compound, case, method, remark, kinetic energy of AlF(OH) along the surface normal at t = 68.78 fs [eV], kinetic energy of AlF(OH) along the surface normal at t = 85.72 fs [eV], kinetic energy of AlF(OH) along the surface normal at t = 103.72 fs [eV]
"OH-bearing amorphous Al2O3 in reconstructed form, with HF added at 0.9 per nm²", "recoil ejection of AlF(OH) from the surface, one run with AlF(OH) recoiling as a unit at an initial 16.22 eV along the outward normal, bound to the surface by 2 Al–O bonds, its Al starting 2.05 Å below the uppermost atom, 1.11 nm² supercell at 0 K", r2SCAN molecular dynamics, a learned potential made the glass, 3.59, 2.55, 2.21